DFT results

* orthorhombic ordered Al0.5Ga0.5B2 (Immm, #71): OFR2 (remark: doubtful: it includes the strain energy of another functional's geometry) energy of mixing from AlB2 and GaB2 in the P6/mmm structure 15.16 meV/atom
* monoclinic Sn4HfZr3S12 (tin hafnium zirconium sulfide) (Pm, #6): PBEsol volume 23.0 Å³/atom
* monoclinic Ge8SSe3Te4 (Pm, #6), P incorporated on the Te sublattice (site 4 of 4), substituted fraction x = 1/8: rVV10 calculated widest gap near the Fermi level 0.557 eV, calculated gap between filled and empty levels 0.000 eV
* monoclinic Na9Ag3Sb4O16 (P2, #3): HSE06 formation energy -1.40 eV/atom
* trigonal BaZnS2O8 (P-3, #147), neutral missing S atom, 36-atom host supercell: HSE06 calculated widest gap near the Fermi level 3.308 eV, calculated gap between filled and empty levels 3.308 eV, net spin moment of the cell 6 μB, largest spin moment on one atom 1.429 μB
* trigonal intermetallic Ta3WCr8 (P3m1, #156), Mn incorporated on the Cr sublattice (site 2 of 4), substituted fraction x = 1/24: r²SCAN+SOC density of states within about 0.4 eV of the Fermi level 1.010 states/eV per atom
* triclinic ordered Hf0.5Ti0.5Te3 (P1, #1): r²SCAN+D3(BJ) formation energy -0.65 eV/atom
* tetragonal Sr2FeO3Br (P4/nmm, #129): rev-vdW-DF2 (remark: doubtful: differences from other cells or methods may come from unequal k-meshes, smearings or other settings) spin polarisation near the Fermi level -73.76 %
* hexagonal intermetallic HfNi6Zn (P-6m2, #187): HSE06 (remark: doubtful) volume 12.1 Å³/atom
* rhombohedral KSr2InBr6 (potassium strontium indium bromide) (R3, #146): CAM-B3LYP calculated widest gap near the Fermi level 7.174 eV, calculated gap between filled and empty levels 7.174 eV
* Pt2AgB (P21/m), (100) surface, 11.2 Å film: PBEsol surface energy 1.66 J/m2
* CaW2B6 (Immm), neutral Ca-on-W antisite, 27-atom cell: PBEsol density of states within about 0.4 eV of the Fermi level 0.227 states/eV per atom
* monoclinic ordered HfSe1.5Te0.5 (Pm, #6), isolated sheet, 1 layer thick: PBEsol (remark: doubtful) work function 4.91 eV
* monoclinic In3BiSb2S6 (Cm, #8): vdW-DF2 hole mass (harmonic mean over directions) 0.677 m_e, energy of mixing from InBiS2 and InSbS2 in the R3m structure -2.594 meV/atom
* NbSe2Cl2 (P-1), Mo substituting for Nb, 1 in 6: rVV10 net spin moment of the cell 1 μB, largest spin moment on one atom 0.834 μB
* orthorhombic MgCuAs (magnesium copper arsenide) (Pnma, #62), neutral missing Mg atom (8-fold site), relative to the pure elements, supercell of 48 atoms: PET-OMAD-S (machine-learned potential) formation energy 1.14 eV
* hexagonal intermetallic Cu3Al (P63/mmc, #194), neutral H interstitial, 24-atom host supercell: WC density of states within about 0.4 eV of the Fermi level 0.290 states/eV per atom
* PtV2Te6, neutral Te vacancy (next to 1 Pt and 2 V) in a sheet, 27-atom cell, from the pure elements: HSE06 (remark: doubtful: it includes the strain energy of another functional's geometry) formation energy 1.08 eV
* orthorhombic Th2Al2C3 (thorium aluminum carbide) (Pnnm, #58): r²SCAN+SOC density of states within about 0.4 eV of the Fermi level 0.139 states/eV per atom
* Mg4Pt2Ga3, (100) film, about 14 Å thick (on the ordered crystal's own axes), with Al for the outermost Mg: PBEsol mean distance to the nearest neighbour 2.623 Å, height between the outermost atoms 11.78 Å, distance from a replaced site to the nearest atom of the rest of the film 2.621 Å
* Zr2NiAsP (P63/mmc), (11-20) surface, 7.6 Å film: PET-OMat-S (machine-learned potential) surface energy 1.66 J/m2
* monoclinic WP2 (tungsten phosphide) (C2/m, #12), neutral P on the W site, 36-atom host supercell: r²SCAN+SOC (remark: doubtful: the average over energy may be far from the value at the Fermi level itself, and can even change the other way) density of states within about 0.4 eV of the Fermi level 0.277 states/eV per atom
* monoclinic MgZn2HgSeTe3 (Pm, #6): HSEsol calculated band gap 1.45 eV
* hexagonal Zr4SnPN2 (P-6m2, #187), neutral O interstitial, relative to the pure elements, supercell of 32 atoms: r²SCAN+D3(BJ) formation energy -2.60 eV
* hexagonal intermetallic Zn4Al3 (P63/m, #176), (0001) surface plane, 6.9 Å slab: r²SCAN mean distance to the nearest neighbour 2.729 Å, distance between the film's outermost nuclei 4.659 Å, shortest distance between two atoms 2.727 Å
* tetragonal intermetallic Mo2RhNi (I4/mmm, #139): rMS-RPBEl density of states within about 0.2 eV of the Fermi level 0.918 states/eV per atom, mean Fermi velocity 3.514 10⁵ m/s
* ZrTi2H4 (Fd-3m), Sn substituting for Ti, 1 in 16: HSE06 calculated gap between filled and empty levels 0.000 eV
* Ti2GaN MAX phase, Cr incorporated on the Ga sublattice, substituted fraction x = 1/8: HSE06 density of states within about 0.4 eV of the Fermi level 0.306 states/eV per atom, spin polarisation near the Fermi level -3.01 %, net spin moment of the cell 3.03 μB, largest spin moment on one atom 3.832 μB
* monoclinic ordered MoS1.5Te0.5 (P2/m, #10), isolated sheet, 1 layer thick: N12-SX (remark: doubtful) ionization potential 6.36 eV
* orthorhombic CuSbSe (Pnma, #62), (010) surface plane, 8.2 Å slab: MACE-MPA-0 (machine-learned potential) surface energy 0.27 J/m2
* cubic antiperovskite Sr3NBi, S incorporated on the N sublattice, substituted fraction x = 1/7: SevenNet-0 (machine-learned potential) substitution energy -2.35 eV
* La3Au2Ag3 (P-62m): r²SCAN+SOC (remark: doubtful: it includes the strain energy of another functional's geometry) formation energy -0.56 eV/atom